Calculated properties

Crystal  Symmetry  Case  Functional  Remark  Result
Pd2Si  P-62m  Ag migration by the vacancy mechanism, on Pd's site, paired with a vacancy of Pd  r2SCAN  -  Bader charge of Ag (in the lowest state) 0.12 e; magnetic moment of Ag (in the lowest state) 0 μB; relaxation volume (in the lowest state) -3.6 Å³; shortest Ag-Si distance (in the lowest state) 2.68 Å; shortest Ag-Pd distance (in the lowest state) 2.78 Å
amorphous InGaZnO_x (In/Ga/Zn molar ratio 2/1/1)  -  O atom (bonded to 3 In and 1 Ga at 1.89 to 2.48 Å), quenched structure 8, no defects  LAK on r²SCAN geometries  such values missed their lab check; a learned potential made the glass  quadrupole coupling C_Q of ¹⁷O -3.59 MHz